First-principles data

NiPt5Cu4Ga2 in C2/m / HSEsol / density of states within about 0.4 eV of the Fermi level: 0.268 states/eV per atom / energy of mixing from Ni3Cu2Ga and Pt3Cu2Ga in the Cmmm structure: -5.395 meV/atom
TiCu3 in P4/mmm / vdW-DF-cx (remark: doubtful) / density of states within about 0.4 eV of the Fermi level: 1.327 states/eV per atom / spin polarisation near the Fermi level: 14.44 % / largest spin moment on one atom: 0.587 μB
monoclinic Ti6Al3CN2 in C2/m / r2SCAN-L / density of states within about 0.4 eV of the Fermi level: 0.486 states/eV per atom
rhombohedral LaZn in R-3m / LDA / density of states within about 0.4 eV of the Fermi level: 0.985 states/eV per atom